Calculated properties

trigonal Fe3Cr3N2 (space group P312) (2 + 2 superlattice) was studied in MACE-MPA-0 (machine-learned potential), where its G_Hill equals 90.08 GPa, its Young's modulus E in the Hill approximation equals 227.9 GPa, its Poisson's ratio (Hill) equals 0.265, its vL (polycrystal) equals 6.216 km/s, its polycrystalline shear wave velocity equals 3.514 km/s and its θD from the mean sound velocity equals 540.0 K. monoclinic Cu2La2Ba2Se3S3 (space group Pm) (1 + 1 superlattice) was studied in PBEsol, where its calculated E_gap equals 0.71 eV.